First-principles data

tetragonal V₃O₄ (I4₁/amd, #141), transition: Néel by HSE06 fit to orders (remark: from a doubtful fit) → HSE06 Weiss constant from a fit to ordered spin states -373 K
Ba4Mo2ReO12 (R-3m), transition: Néel by HSE06 fit to orders → HSE06 Weiss constant from a fit to ordered spin states -464 K